DFT results

Sb2STe2, sheet, +1.5% in-plane biaxial strain by PBE+D2 (remark: doubtful) → IP 5.8 eV
Mo2SeTe3, sheet, εyy = +1%, other strain components zero, y in-plane and ⊥ shortest lattice vector by optB88-vdW (remark: doubtful) → IP 5.1 eV
SnPtSe4, sheet, +0.5% in-plane biaxial strain by revPBE → IP 5.4 eV
CdZnCl4, sheet, +3% biaxial strain in its plane by PW91 → IP 8.1 eV
SnGeTe2, sheet by LDA → IP 4.7 eV
CAsH6F, sheet by PBEsol (remark: doubtful) → IP 6.7 eV
molybdenum(IV) telluride (MoTe2), sheet, +1% in-plane biaxial strain by PBEsol → IP 5.0 eV
SnSSe, sheet, -1.2% uniaxial strain along a shortest lattice vector by HSE06@PBE (remark: doubtful) → IP 6.8 eV
VSeTe, sheet, on the lattice of MoSeTe by HSEsol (remark: doubtful) → IP 5.0 eV
WMoS4, sheet, -1.5% in-plane biaxial strain by HSE06 → IP 6.2 eV
AsSbSe2Te, sheet by PBEsol → IP 5.2 eV
Ba2SnGeS4, sheet by vdW-DF-cx (remark: doubtful) → IP 2.4 eV
ScTeCl, sheet, cell parameters taken from GaTeCl by r2SCAN+rVV10 → IP 7.4 eV
HfZrS2Se2, sheet, +1.5% in-plane biaxial strain by PBE → IP 6.0 eV
gallium monoselenide (GaSe), sheet, εyy = +3%, other strain components zero, y in-plane and ⊥ shortest lattice vector by HSE06@PBE → IP 6.2 eV
chromium thiobromide (CrSBr), sheet, uniaxial strain εyy = -2.4%, y in-plane and ⊥ shortest lattice vector by PBEsol+U → IP 6.3 eV
InGaSSe, sheet by r2SCAN+D3(BJ) → IP 6.3 eV
GaSbSe2Te, sheet, +1.5% in-plane biaxial strain by rSCAN (remark: doubtful) → IP 5.7 eV
CaZnCl4, sheet by HSE06 → IP 8.9 eV
boron nitride (BN), sheet, +2.4% in-plane biaxial strain by PBEsol → IP 6.0 eV
GeGaSbTe4, sheet, +1.2% biaxial strain in its plane by rSCAN (remark: doubtful) → IP 5.3 eV
TlGaSSe, sheet by PBE (remark: doubtful) → IP 5.3 eV
InSbSeTe2, sheet, cell parameters taken from BiSbSeTe2 by PBEsol (remark: doubtful) → IP 5.0 eV
BiSb3SeTe5, sheet by HSEsol (remark: doubtful) → IP 5.4 eV